Simulation summary

Crystal	System	Functional	Shortest Hf-Co bond length between adsorbate and surface [Å]	Shortest F-Co bond length between adsorbate and surface [Å]	Largest change in Hf–F bond distance upon adsorption [Å]
HfF<sub>4</sub>(ads) on clean Co(0001)	undissociated, 1.19 molecules/nm²	r2SCAN+rVV10	2.92	2.09	0.127